First-principles data

compound & symmetry & theory & result \\
\hline
cubic perovskite thallium magnesium trifluoride & - & DFT-r2SCAN & crystal density 6.98 g/cm^3; ΔE vs. competing phases -1 meV per atom; cohesive energy (E$_{coh}$) 4.36 eV atom⁻¹ \\
LiRh$_2$Sb & Fm-3m & DFT-r2SCAN & crystal density 9.62 g/cm^3; ΔE vs. competing phases -94 meV per atom; cohesive energy (E$_{coh}$) 4.37 eV atom⁻¹; Fermi-level density of states 0.43 per eV per atom \\
Hf3BTe3 & P21/m & DFT-r2SCAN & crystal density 9.38 g/cm^3; ΔE vs. competing phases 25 meV per atom; cohesive energy (E$_{coh}$) 5.48 eV atom⁻¹; Fermi-level density of states 0.28 per eV per atom \\
CaZnGa3 & I-4m2 & r2SCAN+rVV10 & crystal density 5.56 g/cm^3; ΔE vs. competing phases -17 meV per atom; cohesive energy (E$_{coh}$) 3.04 eV atom⁻¹; Fermi-level density of states 0.19 per eV per atom \\